Simulation summary

r2SCAN+rVV10 gives LiAuIn2 (Fm-3m) a mass per unit volume of 9.42 g/cm³, an energy above the lowest-energy combination of other phases of 76 meV per atom, a cohesive energy of 2.99 eV/atom and a density of states at the Fermi level of 0.25 per eV per atom.
r2SCAN gives Ta9Fe21Al10 (P4/m) a mass per unit volume of 10.22 g/cm³, an energy above the lowest-energy combination of other phases of 36 meV per atom, a cohesive energy of 5.38 eV/atom and a density of states at the Fermi level of 0.15 per eV per atom.
r2SCAN gives CuNaO (C2/m) a mass per unit volume of 3.43 g/cm³ and a cohesive energy of 3.64 eV/atom.
r2SCAN+U predicts that V3CrCa4O12 (R-3) has a mass per unit volume of 3.72 g/cm³, an energy above the lowest-energy combination of other phases of 29 meV per atom and a density of states at the Fermi level of 0.12 per eV per atom.
r2SCAN predicts that CaNbN2 (R-3m) has a mass per unit volume of 5.52 g/cm³, an energy above the lowest-energy combination of other phases of 24 meV per atom and a density of states at the Fermi level of 0.41 per eV per atom.
r2SCAN predicts that Zn2BeVNb4 (I4/mcm) has a mass per unit volume of 7.58 g/cm³, an energy above the lowest-energy combination of other phases of 71 meV per atom, a cohesive energy of 4.71 eV/atom and a density of states at the Fermi level of 0.70 per eV per atom.
r2SCAN predicts that YV(BO3)2 (R-3) has a mass per unit volume of 4.13 g/cm³, an energy above the lowest-energy combination of other phases of 18 meV per atom and a cohesive energy of 6.78 eV/atom.
r2SCAN+rVV10 predicts that W2AsTe4 (P-3m1) has a mass per unit volume of 8.81 g/cm³ and a cohesive energy of 4.34 eV/atom.